formula	case	method	remark	result	experiment
ZrB$_2$ on an InAlAs$_2$(110) substrate	-	r2SCAN with HSE06 band edges	this method failed a lab check: a barrier's change between two contacts on one III–V crystal; this method failed a lab check: a barrier's change between two nitrides or other such compounds on Si or Ge	Schottky barrier Φ$_n$ 0.46 eV; Schottky barrier Φ$_p$ 0.90 eV	-
P4/nmm HfSiS(001) on P63/mmc Mg3BN3(10-12)	-	r2SCAN+rVV10 with HSE06 band edges	this method failed a lab check: a barrier's change between two metals on one substrate	Schottky barrier Φ$_n$ 0.50 eV; Schottky barrier Φ$_p$ 2.08 eV	-
Al$_{0.8}$La$_{0.2}$O$_{0.91}$N$_{0.39}$/InP interface	-	r2SCAN with hybrid band edges	a learned potential made the glass; this method failed its lab check	electron injection barrier 2.429 eV; hole injection barrier 1.226 eV	-
Be$_4$B on a Si(111) substrate	-	r2SCAN with HSE06 band edges	this method failed its lab check	Schottky barrier Φ$_n$ 0.37 eV; Schottky barrier Φ$_p$ 0.75 eV	-
Sn on Si(001)	-	r2SCAN with HSE06 band edges	-	Schottky barrier Φ$_n$ 0.66 eV; Schottky barrier Φ$_p$ 0.46 eV	Sn on Si: Schottky barrier for electrons 0.58 eV (100 to 200 K, n-type, polycrystalline contact, (111) and (100) faces, C-V)
ZrGa2 on Ge(001)	-	r2SCAN with HSE06 band edges	this method failed its lab check	Schottky barrier Φ$_n$ 0.47 eV; Schottky barrier Φ$_p$ 0.18 eV	-
ZrAs on an AlN(000$\bar{1}$) substrate	-	r2SCAN with HSE06 band edges	this method failed its lab check	Schottky barrier Φ$_n$ 2.91 eV; Schottky barrier Φ$_p$ 2.70 eV	-
MoB on an InAlP$_2$(001) substrate	-	r2SCAN with HSE06 band edges	this method failed its lab check	Schottky barrier Φ$_n$ 1.22 eV; Schottky barrier Φ$_p$ 1.01 eV	-
Mn$_5$Ge$_3$(10$\bar{1}$0) [P6$_3$/mcm]/La$_2$SiO$_5$(10$\bar{1}$) [P2$_1$/c] Schottky contact	-	r2SCAN+rVV10 with HSE06 band edges	this method failed a lab check: a barrier's change between two metals on one substrate	Schottky barrier Φ$_n$ 2.47 eV; Schottky barrier Φ$_p$ 3.77 eV	-
RuO$_2$(110) [P4$_2$/mnm]/Sr$_3$Ti$_2$O$_7$(001) [I4/mmm] Schottky contact	-	r2SCAN+rVV10 with HSE06 band edges	this method failed a lab check: a barrier's change between two metals on one substrate	Schottky barrier Φ$_n$ 2.12 eV; Schottky barrier Φ$_p$ 1.33 eV	-
Ir2Si on Si(001), with segregated Hf	-	r2SCAN with HSE06 band edges	this method failed its lab check	Schottky barrier Φ$_n$ 0.66 eV; Schottky barrier Φ$_p$ 0.46 eV	-
Er$_3$Si$_5$ on a Si(100) substrate, with Au segregated at the interface	-	r2SCAN with HSE06 band edges	this method failed its lab check; 4f levels left out	Schottky barrier Φ$_n$ 0.17 eV; Schottky barrier Φ$_p$ 0.95 eV	-
Cu(111) bonded to zircon-type YVO$_4$(100)	-	r2SCAN+rVV10 with HSE06 band edges	-	Schottky barrier Φ$_n$ 0.45 eV	-
Ni(111) bonded to Mg-terminated cubic perovskite-type KMgF$_3$(001)	-	r2SCAN+rVV10 with HSE06 band edges	-	Schottky barrier Φ$_n$ 4.67 eV	-
Hf3Si2 on Si(001), with segregated In	-	r2SCAN with HSE06 band edges	this method failed its lab check	Schottky barrier Φ$_n$ 0.30 eV; Schottky barrier Φ$_p$ 0.82 eV	-
Pnnm CuSe2(010) on R-3m KLaO2(10-14)	-	r2SCAN+rVV10 with HSE06 band edges	this method failed a lab check: a barrier's change between two metals on one substrate	Schottky barrier Φ$_n$ 3.44 eV; Schottky barrier Φ$_p$ 1.69 eV	-
amorphous Y0.6P0.4O1.9 on GaN	-	r2SCAN with hybrid band edges	a learned potential made the glass; this method failed a lab check: barrier for electrons	electron injection barrier 2.894 eV	-
monolayer ZrNCl on Ti3C2Cl2	-	r2SCAN+rVV10 with HSE06 band edges	this method failed a lab check: a barrier's change between two contacts, against spectra	Schottky barrier Φ$_n$ 0.274 eV; Schottky barrier Φ$_p$ 2.607 eV	-
HfPd$_3$ on an AlN(000$\bar{1}$) substrate	-	r2SCAN with HSE06 band edges	this method failed its lab check	Schottky barrier Φ$_n$ 3.04 eV; Schottky barrier Φ$_p$ 2.57 eV	-
Ag on a Ge(111) substrate	-	r2SCAN with HSE06 band edges	-	Schottky barrier Φ$_n$ 0.67 eV; Schottky barrier Φ$_p$ -0.02 eV	Ag on Ge: Schottky barrier for electrons 0.54 eV (300 K)
Pmmn CuTe(001) on P-4m2 CdZnTe2(001) [zincblende (100)]	-	r2SCAN+rVV10 with HSE06 band edges	this method failed a lab check: a barrier's change between two metals on one substrate	Schottky barrier Φ$_n$ 1.50 eV; Schottky barrier Φ$_p$ 0.02 eV	-
ErSb on an AlGaAs$_2$(110) substrate	-	r2SCAN with HSE06 band edges	this method failed a lab check: a barrier's change between two contacts on one III–V crystal; this method failed a lab check: a barrier's change between two nitrides or other such compounds on Si or Ge; 4f levels left out	Schottky barrier Φ$_n$ 0.97 eV; Schottky barrier Φ$_p$ 0.77 eV	-
ZrGa2 on 6H-SiC(0001)	-	r2SCAN with HSE06 band edges	this method failed its lab check	Schottky barrier Φ$_n$ 1.11 eV; Schottky barrier Φ$_p$ 1.80 eV	-
AlTi$_4$N$_3$(0001) [P6$_3$/mmc]/Ba$_2$MgWO$_6$(111) [Fm$\bar{3}$m] Schottky contact	-	r2SCAN+rVV10 with HSE06 band edges	this method failed a lab check: a barrier's change between two metals on one substrate	Schottky barrier Φ$_n$ 0.25 eV; Schottky barrier Φ$_p$ 4.04 eV	-
K(110) bonded to Sn-terminated orthorhombic perovskite-type CaSnO$_3$(010)	-	r2SCAN+rVV10 with HSE06 band edges	-	Schottky barrier Φ$_n$ 0.37 eV	-
Sc$_{0.7}$La$_{0.3}$O$_{1.5}$/GaN interface	-	r2SCAN with hybrid band edges	a learned potential made the glass; this method failed a lab check: barrier for electrons	electron injection barrier 1.708 eV	-
Ir(001) bonded to TiO$_2$(001) (brookite type)	-	r2SCAN+rVV10 with HSE06 band edges	-	Schottky barrier Φ$_n$ 0.84 eV	-
NbRh$_3$ on a Si(110) substrate	-	r2SCAN with HSE06 band edges	this method failed its lab check	Schottky barrier Φ$_n$ 0.64 eV; Schottky barrier Φ$_p$ 0.48 eV	-
TiSi2 on Si(001), with segregated Ge	-	r2SCAN with HSE06 band edges	this method failed its lab check	Schottky barrier Φ$_n$ 0.44 eV; Schottky barrier Φ$_p$ 0.68 eV	-
NiSi(100)/Si(111) junction with W replacing Ni at the interface	1.3×10¹⁴ atoms/cm²	HSE	an idealized interface; the same calculation in r2SCAN failed its lab check	Schottky barrier height for electrons, φ$_{Bn}$ 0.44 eV; hole Schottky barrier height 0.71 eV	-
hexagonal Nb2AlC(0001)/tetragonal Cu2ZnGeS4(001)	-	r2SCAN+rVV10 with HSE06 band edges	this method failed a lab check: a barrier's change between two metals on one substrate	Schottky barrier Φ$_n$ 0.98 eV; Schottky barrier Φ$_p$ 0.68 eV	-
Fm-3m InTe(110) on Cc Cu2GeSe3(010)	-	r2SCAN+rVV10 with HSE06 band edges	this method failed a lab check: a barrier's change between two metals on one substrate	Schottky barrier Φ$_n$ 0.06 eV; Schottky barrier Φ$_p$ 0.43 eV	-